Calculated properties

Y(MeCp)3 adsorbed on α-cristobalite SiO2(101) with 4.9 single silanols per nm², coverage 0.61 per nm², intact / HSE06-D3//r2SCAN+rVV10 (remark: the same calculation in r2SCAN+rVV10 missed its lab check) / Ead (negative values indicate attraction to the surface) -1.51 eV
cleavage of bromine from surface-bound SiBrCl3, with SiCl3 and Br both staying adsorbed, on NbSi2(10-12) terminated by silicon / r2SCAN+rVV10//rev-vdW-DF2 (remark: not checked against measurements) / reaction energy with each species adsorbed separately -1.26 eV
gas-phase dissociation SiMe2(NMe2) → SiMe(NMe2) + CH3 / PBE0-D3(BJ)//ωB97X-D3(BJ) (remark: not checked against measurements) / bond dissociation energy (BDE) at 0 K 2.16 eV
Mo(110) surface with adsorbed Mo(acac)2, acac: acetylacetonate / rev-vdW-DF2 / net adsorbate charge (Bader partitioning of the electron density) -2.24 e / ΔΦ upon adsorption (1 adsorbate per 1.75 nm²) -1.13 eV / highest-frequency harmonic mode of the adsorbate 3061 cm^-1
TiO2:Al (rutile, 2 Al_Ti + 1 V_O in 16 f.u.), epitaxial (101) film at -1% biaxial strain, lowest in energy of the configurations tested, P1, referred to ideal rutile axes, mechanically clamped monodomain at 0 K / r2SCAN+rVV10 with PBEsol's Born charges and ε∞ (remark: this method missed its lab check; the rutile cell can't hold a distortion that may lower it; functionals disagree over twofold along one direction; for one orientation of the dopants; the cell is polar, so this may be a frozen ferroelectric's response; undoped rutile TiO2 comes out much too soft) / smallest principal component of the static permittivity tensor 58.4 / intermediate principal static dielectric constant 93.6 / largest principal static dielectric constant 367
amorphous InZnO_x (In/Zn = 1/5), In atom (bonded to 5 O; 3.64 Å from the defect) at an O vacancy holding one H (charge +1; as H on metal; the missing O was bonded to 4 Zn; nearest metals Zn at 1.9 Å, Zn at 2.0 Å, Zn at 2.0 Å, Zn at 2.8 Å and Zn at 3.1 Å) / HSE06 on r2SCAN geometries (remark: such values missed their lab check, which had only other elements; a learned potential made the glass) / ¹¹⁵In NQCC (C_Q) -199 MHz
Si(110), with one H on each top Si atom, etch step (*Si)(*SiH)SiCl2 + Cl2(g) → (*SiH)SiCl3 + *SiCl (Cl2 breaking the Si-Si back bond; once the site has reacted with 1 HCl), 1.25 nm² cell / transition-state theory on RPBE//r2SCAN+rVV10 (remark: r2SCAN+rVV10 missed its lab check on barriers; a lower path may exist) / log10 of the forward rate per vacant site (s⁻¹) from the gas at a reactant partial pressure of 1 Torr and 25 °C -25.4 / log10 of the forward rate per vacant site (s⁻¹) from the gas at a reactant partial pressure of 1 Torr and 250 °C -13.4 / log10 of the forward rate per vacant site (s⁻¹) from the gas at a reactant partial pressure of 1 Torr and 600 °C -6.9
monoclinic hafnium zirconate (Pc), hydrogen–hydrogen defect pair (H(i)–H(i)), polar orthorhombic phase, Hf and Zr in alternate (001) planes, charge 0, C1 symmetry, local vibrational mode: the highest of 4, mainly a stretch of H-H / HSE06 at r2SCAN's lattice / wave number within the harmonic approximation 4247 cm^-1
Ba-doped polar orthorhombic Hf0.5Zr0.5O2 (Pca2₁) with Ba on 3.12% of cation sites and charge-compensating vacancies on 1.56% of O sites, zero stress, single Zr16Hf15BaO63 SQS, lowest-energy unconstrained switching path found, 32 f.u. reversed / HSE06 on r2SCAN+rVV10 geometries / theoretical band-gap energy (at the transition state) 5.5 eV
complexation reaction [NbO(OH)3(H2O)2] + H2O2 ⇌ [NbO(O2)(OH)(H2O)3] + H2O in aqueous medium, ligand, in any protonation state: peroxide / ωB97M-V/SMD//B3LYP-D4 with no outer waters (remark: not checked against measurements, and ωB97M-V/SMD's mean absolute error on binding constants is 8.1 log units) / log10 equilibrium constant (25 °C) 2.8 / ΔrG⦵(25 °C) -16.1 kJ mol⁻¹
vacancy on an O site in a stack of m-HfO2(010) with TiN(001) electrodes on both sides, in the m-HfO2 dielectric, 6.5 Å from the terminating plane of the electrode at interface 1, first shell of 3 Hf, density per area 9.4×10¹³ cm⁻² / DFT (r2SCAN) (remark: one site in one model) / charge state q(EF = EF,electrode) 0.00 e / ΔN_Bader of the electrode due to the defect (positive for electrons gained) 0.01 / minimum Hf–Hf separation across the vacancy 3.25 angstrom
hexagonal RuZrAs, r2SCAN-optimized geometry / DFT (r2SCAN) / ballistic conductance per unit area across the (0001) plane 0.727 ×10¹⁵ S/m² / ballistic conductance per unit area across the (10-10) plane 0.274 ×10¹⁵ S/m² / ballistic conductance per unit area across the (11-20) plane 0.273 ×10¹⁵ S/m² / ballistic conductance per unit area across the (10-11) plane 0.630 ×10¹⁵ S/m²
wurtzite indium mononitride (P6_3mc), substitutional lanthanum impurity at the indium site (La(In)) / hybrid DFT (HSE06) / closest lanthanum–nitrogen distance, charge state 0 2.33 angstrom / displacement of La from the lattice site in charge state 0 0.03 angstrom
the aqueous reaction HF + SiH(OH)(SiH3)2 → SiHF(OH)(SiH3) + SiH4, undissociated molecules at 1 mol/L in pure water, no explicit solvent / ωB97M-V/SMD//B3LYP-D4 (remark: checked against only a few measurements; the continuum hydrates HF too weakly) / free-energy change ΔG from reactants to products at 25 °C -144.6 kJ mol⁻¹ / reaction energy (electronic, no ZPE or thermal corrections) -139.3 kJ mol⁻¹
gaseous Ir(allyl)(CO)2, name: (allyl)dicarbonyliridium / B2GP-PLYP-D3(BJ)//ωB97X-D3(BJ) (remark: not checked against measurements) / IE_v 8.37 eV / ionization energy (adiabatic) 8.26 eV / EA_vert 0.28 eV / adiabatic electron affinity (EA_a) 0.61 eV / anion vertical detachment energy 0.83 eV
formation of H2O and GeH(OOH)(GeH3)2 from H2O2 and GeH(OH)(GeH3)2 in aqueous solution, pure water as a continuum only, non-dissociated solutes at 1 mol/L / ωB97M-V/C-PCM//B3LYP-D4 (remark: checked against only a few measurements) / free-energy change ΔG from reactants to products at 25 °C 5.8 kJ mol⁻¹
amorphous InGaZnO4 generated with a cooling rate of 270 K/ps, O atom (bonded to 2 In and 2 Ga at 1.88 to 2.35 Å), pristine, quenched model 6 / DFT (r2SCAN) (remark: such values missed their lab check; a learned potential made the glass) / ¹⁷O quadrupolar coupling constant C_Q 3.53 MHz / electric-field-gradient (EFG) asymmetry η 0.51
SiH3CH2CHCH2 on Si-terminated MnP-type RhSi(011), axes b < a < c / r2SCAN+rVV10//rev-vdW-DF2 (remark: the same calculation in rev-vdW-DF2 missed its lab check) / adsorption energy, with more negative values meaning stronger binding -1.18 eV / formation energy relative to CH4(g), SiH4(g) and H2(g) 2.22 eV
bare W(110) surface, C atom (bonded to O and 2 C, and to W of the surface; one of 2 alike) of intact adsorbed hexafluoroacetylacetone (enol), 0.88 nm⁻² coverage / r2SCAN ΔSCF on r2SCAN+rVV10 geometries (remark: not checked against measurements) / core-level C 1s binding-energy shift (relative to C bonded to O and 2 C in gaseous Hhfac, 1.23, 1.43 and 1.54 Å from its heavy neighbours, after adding the adsorbate-free surface's work function) -3.96 eV / initial-state part of the C 1s shift (relative to C bonded to O and 2 C in gaseous Hhfac, 1.23, 1.43 and 1.54 Å from its heavy neighbours, after adding the adsorbate-free surface's work function) -0.84 eV / final-state (screening) part of the C 1s shift (relative to C bonded to O and 2 C in gaseous Hhfac, 1.23, 1.43 and 1.54 Å from its heavy neighbours, after adding the adsorbate-free surface's work function) -3.12 eV
a free-standing (0001) film of 8 cation layers cut from α (corundum, R-3c) Al2O3, indexed on a 4.8 × 4.8 × 13.0 Å cell, with 1 H2O taken up on each face per 20 Å² cell / one-shot HSE06 on r2SCAN+rVV10 orbitals and geometries (remark: this method missed its lab check; sensitive to the arrangement of H; the k-mesh can miss a band edge) / IE from the bulk valence band edge (two-face mean) 8.62 eV
pristine Ru(0001), reaction Ru(tmm)(CO)3 → C7H5O3Ru* + H* (by C-H scission; Ru(tmm)(CO)3 = tricarbonyl(trimethylenemethane)ruthenium) at a full inhibitor layer of benzaldehyde (bound by benzaldehyde → C7H5O* + ½ H2; 2.5 per nm²), 1.57 nm² surface unit cell, gas-phase pressure of 10 Pa / transition-state theory on rev-vdW-DF2//r2SCAN+rVV10 (remark: not checked against measurements; assumes that the H is carried off; the inhibitors move aside, over an unknown barrier; with estimated vibrations) / log₁₀ of the net reaction rate per surface site (s⁻¹) at 150 °C, side reactions ignored -19.1 / log₁₀ of the net reaction rate per surface site (s⁻¹) at 250 °C, side reactions ignored -15.7 / log₁₀ of the net reaction rate per surface site (s⁻¹) at 350 °C, side reactions ignored -13.4
amorphous indium gallium zinc oxide with an atomic ratio of In:Ga:Zn = 2:1:1, O atom (bonded to 2 In and 1 Zn at 1.92 to 2.13 Å), pristine, quenched model 2 / r2SCAN with semicore states (remark: such values missed their lab check; a learned potential made the glass) / ¹⁷O quadrupolar coupling constant C_Q 6.20 MHz
Hf monomer on Ta(110) / transition-state theory on RPBE with r2SCAN+rVV10's prefactor (remark: the same calculation in r2SCAN+rVV10 missed its lab check on barriers) / adatom hop rate per path along the easy diffusion direction at 25 °C 990000 s⁻¹ / adatom hop rate per path along the easy diffusion direction at 100 °C 1.8e+07 s⁻¹ / adatom hop rate per path along the easy diffusion direction at 250 °C 4.7e+08 s⁻¹ / adatom hop rate per path along the easy diffusion direction at 400 °C 2.9e+09 s⁻¹
orthorhombic titanium monoboride (Pnma), r²SCAN geometry, b < c < a setting / LAK / a-axis ρ₀λ figure of merit in the constant-mean-free-path approximation 18.3 ×10⁻¹⁶ Ω m² / b-axis ρ₀λ figure of merit in the constant-mean-free-path approximation 6.04 ×10⁻¹⁶ Ω m² / ρ₀λ product along c (constant mean free path approximation) 15.6 ×10⁻¹⁶ Ω m² / ρλ (constant λ, from direction-averaged σ) 10.5 ×10⁻¹⁶ Ω m²
single Al atom on suspended monolayer h-BN with a B monovacancy, 2% biaxial tension applied / r2SCAN+rVV10 (remark: this method missed its lab check; the saddle is unconfirmed) / energy at the penetration transition state, referenced to the free atom -11.44 eV / transition-state energy for passing through the sheet, relative to bulk Al -7.71 eV / energy at the through-sheet saddle point with respect to an adatom on the defect-free sheet -11.11 eV
2H-tungsten(IV) sulfide, substitutional gadolinium impurity at the tungsten site (Gd(W)) / r2SCAN+rVV10 / Bader charge of the Gd atom in charge state -2 1.56 e / Bader charge of the Gd atom in charge state -3 1.53 e
5-layer stack of MoS2 in AbA BaB CbC BcB CbC stacking, stacking written from the bottom layer up, anion sites capitalized / r2SCAN+rVV10 (remark: not checked against measurements) / ΔV (electrostatic potential averaged over atomic sites, layer 2 − layer 1, counted from the bottom) 8.7 mV / sheet density of electrons donated by layer 1 to layer 2 above -0.05 ×10¹² cm⁻² / ΔV (electrostatic potential averaged over atomic sites, layer 3 − layer 2, counted from the bottom) 56.2 mV / sheet density of electrons donated by layer 2 to layer 3 above -1.78 ×10¹² cm⁻² / ΔV (electrostatic potential averaged over atomic sites, layer 4 − layer 3, counted from the bottom) -0.5 mV / sheet density of electrons donated by layer 3 to layer 4 above 0.03 ×10¹² cm⁻²
gas-phase dissociative ionization e⁻ + Br2 → Br⁺ + Br + 2 e⁻, parent molecule: bromine / PBE0-D3(BJ)//ωB97X-D3(BJ) / thermodynamic threshold (T = 0 K) 13.72 eV
the aqueous cleavage of the Si-N bond of Si(OH)3-NHCH3 (a cluster model of SiCN) by water (helped by H3PO4), 3 further explicit waters, etchant at 1 mol/L, associative path / PBE0-D3(BJ)/SMD//B3LYP-D4 (remark: this method missed its lab check; ωB97M-V's Si-N barriers are far below those from measured etch rates) / largest free energy barrier at 25 °C measured from the reactants or any preceding on- or off-pathway minimum 38.7 kJ mol⁻¹ / per-bond log10 TST rate (rate in s⁻¹) for 1 M etchant at T = 25 °C 6.0
gaseous MgF2, name: magnesium difluoride / ωB97X-D3(BJ) / distance from central Mg to ligand F 1.752 angstrom / F–Mg–F angle 180 degrees
MeSO3H adsorbed on hydroxylated monoclinic ZrO2(-111), with 4.5 bridging OH per nm², undissociated, 0.75 molecules/nm² / ωB97M-V//r2SCAN+rVV10 (remark: not checked against measurements; at best metastable, as a reacted form is lower in r2SCAN+rVV10; a bond of the surface opens) / Ead (negative values indicate attraction to the surface) -1.24 eV
bare C54-TiSi2(001), full inhibitor layer of ethanol (bound by EtOH → C2H5O* + H*), 1.57 nm² cell, 5.1 molecules per nm² / rev-vdW-DF2//r2SCAN+rVV10 (remark: r2SCAN+rVV10 missed its lab check on layers' densities and losses; the slab has a lower form) / layer-averaged reaction energy per molecule -1.74 eV / adsorption reaction energy of the weakest-bound molecule in the layer (negative = exothermic) -0.96 eV